DFT results

We ran DFT-r2SCAN on a neutral vanadium-site vacancy (v_{V}) in vanadium trichloride in P-31m (supercell size: 24 atoms, chemical potential limit: V-rich) (remark: doubtful: it includes the strain energy of another functional's geometry) and found that its formation enthalpy is 5.53 eV.
We ran DFT-r2SCAN on a neutral As-site vacancy (VAs) (site 2 of 6) in In8PAs6Sb in Cm (32-atom supercell, referenced to the pure elements) and found that its formation enthalpy is 2.69 eV.
We ran DFT-r2SCAN on neutral Sb on the Ti site (SbTi) in Ti2Hf3Sb3 in P6_3/mcm (32-atom supercell, referenced to the pure elements) and found that its formation enthalpy is 3.61 eV.
When a neutral N interstitial in UCoAs2 in P4/nmm (32-atom cell, from the pure elements) is calculated with BEEF-vdW (remark: doubtful: it includes the strain energy of another functional's geometry), the formation enthalpy is 0.79 eV.
When neutral Sb on the Ir site (SbIr) in IrLaSbO in P4/nmm (32-atom supercell, referenced to the pure elements) is calculated with DFT-r2SCAN, the formation enthalpy is 2.30 eV.
When a neutral Te-site vacancy (VTe) (next to 4 Zn) in Zn2Be2STe3 in P-4m2 (32-atom supercell, referenced to the pure elements) is calculated with DFT-PBEsol (remark: doubtful: this method may have relaxed the cell to another structure than the given one), the formation enthalpy is 2.88 eV.
We ran PET-OMAD-S (machine-learned potential) on a neutral Al-site vacancy (VAl) (site 2 of 3) in Al3Ga2BAs6 in Pm (24-atom supercell, referenced to the pure elements) and found that its formation enthalpy is 3.16 eV.
When a neutral Bi-site vacancy (VBi) (site 1 of 2) in La8SiBi5 in I-4 (28-atom supercell, referenced to the pure elements) is calculated with r2SCAN+D3(BJ)-ATM (remark: doubtful: it includes the strain energy of another functional's geometry), the formation enthalpy is 3.72 eV.